Computed values

When Ni3Pt4Ta (I4/mmm) is calculated with r²SCAN, the density is 17.06 g/cm³, the energy above competing phases is 29 meV/atom, the cohesive energy is 5.98 eV/atom and the states at Fermi level is 0.67 per eV per atom.